Simulation summary

Formula & Case & Theory & Number of arsenic vacancies remaining & Number of gallium vacancies remaining & Number of indium vacancies remaining & Final N$_{int}$ + N$_{off}$-site + N$_{antisite}$ & Number of replacement atoms (excluding antisites) & Distance between the initial and final positions of the primary knock-on atom (PKA) [Å] \\
\hline
InGaAs$_{2}$ & Ga knock-on, ZB with CuAu ordering, 4 As nearest neighbours, 144-atom cell, 0 K, PKA direction ~3° off [111], 5° off the nearest-neighbour bond, straight-line miss distance 0.2 Å at the As atom 2.5 Å ahead, single run at 15.7 eV & r2SCAN molecular dynamics & 1 & 0.00 & 0.00 & 2 & 0.00 & 0.4 \\